Simulation summary

## NaCrSe2 [R-3m]
r²SCAN results
rms thermal displacement of Na atoms parallel to c at 298 K: 0.123 Å
u_rms,⊥c(Na, 298 K): 0.133 Å
rms thermal displacement of Cr atoms parallel to c at 298 K: 0.090 Å
u_rms,⊥c(Cr, 298 K): 0.077 Å
rms thermal displacement of Se atoms parallel to c at 298 K: 0.090 Å
u_rms,⊥c(Se, 298 K): 0.085 Å

## TiBa2S4 [Pnma]
HSE results
high-frequency dielectric constant: 5.07
index of refraction: 2.25
optical anisotropy Δn: 0.097
normal-incidence reflectance below the band gap: 0.148
electronic polarizability: 26.2 Å³ per formula unit

## Tb2O7Se2 [P42/ncm], 300 K
r²SCAN results
50% quantile of the κ_L-weighted phonon frequency distribution for a 100 nm grain size: 64 1/cm
90% quantile of the κ_L-weighted phonon frequency distribution for a 100 nm grain size: 414 1/cm

## Ba2GeSi3O10 [P21]
r²SCAN results
largest squared electromechanical coupling factor for thickness-shear vibration: 0.0 %
maximum effective transverse piezoelectric coefficient e_31,f: 0.04 C/m2
energy-harvesting figure of merit FOM_max: 0.03 GPa

## WMn2Se4 [P1], 300 K
r²SCAN results
intragranular κ_lat along the a axis (grain size 100 nm): 2.0 W m⁻¹ K⁻¹
intragranular κ_lat along the b axis (grain size 100 nm): 1.8 W m⁻¹ K⁻¹
lattice thermal conductivity κ_L of an individual 100 nm crystallite along the c axis: 1.5 W m⁻¹ K⁻¹

## Ta5As4 [I4/m]
r²SCAN results
high-energy cut-off of the phonon spectrum: 32 meV

## NiBa4O6 [R-3c]
r2SCAN+U results
volume per atom: 16.9 Å³ per atom

## magnesium selenate (MgSeO4) [Cmcm], electrons in the conduction band
r2SCAN+SOC results
Seebeck coefficient at 900 K and a carrier concentration of 1e+18 cm⁻³: -556 uV/K
Seebeck coefficient at 900 K and a carrier concentration of 1e+19 cm⁻³: -360 uV/K
Seebeck coefficient at 900 K and a carrier concentration of 1e+20 cm⁻³: -175 uV/K

## RuVAs [F-43m]
HSE results
high-frequency dielectric constant: 21.1
index of refraction: 4.59
optical anisotropy Δn: 0.000
normal-incidence reflectance below the band gap: 0.413
electronic polarizability: 9.87 Å³ per formula unit

## KGaH4 [Pnma], holes
HSE06+SOC results
(S²σ/τ)_max at room temperature: 17 ×10¹⁰ W/(m K² s)
(S²σ/τ)_max at T = 600 K: 33 ×10¹⁰ W/(m K² s)
(S²σ/τ)_max at T = 900 K: 40 ×10¹⁰ W/(m K² s)

## VNICl3 [P-1], 300 K
r2SCAN+U+rVV10 results
phonon thermal conductivity (κ_ph): 1.2 W m⁻¹ K⁻¹
lattice thermal conductivity κ_pure of isotopically pure material: 1.2 W m⁻¹ K⁻¹
κ_L at 100 nm grain size: 1.0 W m⁻¹ K⁻¹
phonon thermal diffusivity: 0.87 mm²/s
constant-volume heat capacity: 1.39 MJ/(m³ K)
specific-heat-weighted anharmonic phonon linewidth in percent of frequency: 2.5

## cubic cesium manganese fluoride
r2SCAN+U results
heat of formation: -3.02 eV per atom

## hafnium titanate (HfTiO4) [I41md], mobile holes (h⁺)
HSE06+SOC results
Seebeck coefficient at 900 K and a carrier concentration of 1e+18 cm⁻³: 725 uV/K
Seebeck coefficient at 900 K and a carrier concentration of 1e+19 cm⁻³: 527 uV/K
Seebeck coefficient at 900 K and a carrier concentration of 1e+20 cm⁻³: 331 uV/K
Seebeck coefficient at 900 K and a carrier concentration of 1e+21 cm⁻³: 153 uV/K

## 1T-SnSeS, 300 K
r2SCAN+rVV10 results
intragranular κ_lat along the a axis (grain size 100 nm): 6.9 W m⁻¹ K⁻¹
intragranular κ_lat along the b axis (grain size 100 nm): 6.9 W m⁻¹ K⁻¹
lattice thermal conductivity κ_L of an individual 100 nm crystallite along the c axis: 0.76 W m⁻¹ K⁻¹

## MnZnO2 [I-42d], 300 K
r2SCAN+U results
lattice thermal conductivity along the a axis: 26 W m⁻¹ K⁻¹
lattice thermal conductivity along the b axis: 26 W m⁻¹ K⁻¹
lattice thermal conductivity along [001]: 26 W m⁻¹ K⁻¹

## CaPO3F·2H2O [P-1]
r2SCAN+rVV10 results
per-axis rms displacement of Ca atoms from equilibrium at 298 K: 0.100 Å
per-axis rms displacement of H atoms from equilibrium at 298 K: 0.181 Å
per-axis rms displacement of P atoms from equilibrium at 298 K: 0.096 Å
per-axis rms displacement of O atoms from equilibrium at 298 K: 0.127 Å
per-axis rms displacement of F atoms from equilibrium at 298 K: 0.146 Å